DFT results

When Ga₂IrSc (space group Cmcm, orthorhombic) is calculated with LDA, the formation energy from the elements is -0.76 eV per atom. When CdLi₂SiSe₄ (space group I-42m, tetragonal) is calculated with PBEsol, the formation energy from the elements is -0.80 eV per atom. We ran PBEsol on Sc₂Mg₂Si₂O (space group I4/mmm, tetragonal) and found that its formation energy from the elements is -1.10 eV per atom. When VTiS₂Se₂ (space group P-3m1, trigonal) is calculated with HSE06+D3(BJ) (remark: doubtful: it includes the strain energy of another functional's geometry), the formation energy from the elements is -1.19 eV per atom. We ran PBEsol on InWHf₂ (space group P4/mmm, tetragonal) and found that its formation energy from the elements is -0.15 eV per atom. When Cr₂Mo₆ZrHf₃ (space group R3m, rhombohedral) is calculated with revTPSS (remark: doubtful: it includes the strain energy of another functional's geometry), the formation energy from the elements is -0.10 eV per atom. When In6Si5 (space group R-3c) is calculated with r2SCAN, the formation energy from the elements is 0.23 eV per atom. When NiCuIn4 (space group I422) is calculated with PET-OMat-S (machine-learned potential), the formation energy from the elements is -0.05 eV per atom. We ran PBEsol on AuKS₂ (space group P4/mbm, tetragonal) and found that its formation energy from the elements is -0.60 eV per atom. We ran optB88-vdW on GaW₄Ge (space group P4/mmm, tetragonal) (remark: doubtful: it includes the strain energy of another functional's geometry) and found that its formation energy from the elements is 0.31 eV per atom. When Ag₂S₃ (space group Fdd2, orthorhombic) is calculated with HSE06 (remark: doubtful: it relaxed to a cell whose proportions differ from the given one's by over 8%), the formation energy from the elements is -0.03 eV per atom. When Rb₂SeO₂F₄ (space group I4/mmm, tetragonal) is calculated with HSE06, the formation energy from the elements is -1.87 eV per atom.